With r2SCAN+rVV10, we obtain for thallium actinium iodide (TlAcI) [#166] (at T = 600 K) a median group velocity of heat-carrying phonons along the direction of highest thermal conductivity of 0.99 km/s and a τ_median of heat carriers along the axis of largest κ of 13 ps.

Calculations on Mg2GeI6 [#162] (at T = 300 K) with r2SCAN+rVV10 yield a median group velocity of heat-carrying phonons along the direction of highest thermal conductivity of 1.4 km/s and a τ_median of heat carriers along the axis of largest κ of 9.9 ps.